DFT results

InGaZnO$_{4}$ (amorphous, low density, 5.24 g/cm³), O atom (bonded to 1 In, 1 Ga and 1 Zn; 3.18 Å from the defect) at an O vacancy holding one H (charge +1; as H on metal; the missing O was bonded to 2 In and 1 Ga; nearest metals Ga at 1.8 Å, In at 2.3 Å, In at 2.4 Å, Ga at 3.3 Å and In at 3.4 Å) by LAK on r2SCAN geometries (remark: such values missed their lab check; a learned potential made the glass) → quadrupole coupling C_Q of ¹⁷O 4.87 MHz